Formula  Symmetry  Case  Theory  Remark  Result
O2-LiCoO2  P63mc  -2.25% biaxial strain in the (0001) plane, other dimensions held  DFT-PBEsol  doubtful  low-frequency dielectric constant 14.4
AlNi$_2$Ti  #225  -  DFT-PBE  -  B$_0$ 165 GPa
FeGa$_4$  #229  -  PET-OMat-S (machine-learned potential)  -  modulus of rigidity (Hill average) 44.95 GPa; Hill-averaged Young's modulus 115.2 GPa; elastic modulus C$_{11}$ 142.1 GPa; elastic modulus C$_{12}$ 60.79 GPa; elastic modulus C$_{44}$ 48.07 GPa; maximum phonon frequency at Γ (simulation cell) 312.3 cm⁻¹
Sr3Zr2O7  I4/mmm  on the lattice of Sr3Ti2O7  DFT-PBE  -  electron effective mass 0.47 m0